Crystal  Symmetry  Case  Theory  Distance between Nb and its closest neighboring atom at the core [angstrom]  Löwdin charge on Nb at the dislocation core [e]  Lowest-energy site to core center distance [angstrom]  Excess Voronoi volume of its most stable site in the clean dislocation core [%]
Rh  Fm-3m  Nb on Rh's site at the 1/2⟨110⟩ 60° dislocation, Burgers vector 1/2⟨110⟩, line along ⟨110⟩, glide plane (111), one defect per 8.0 Å of line  GGA-PBEsol  2.63  0.28  4.9  4.4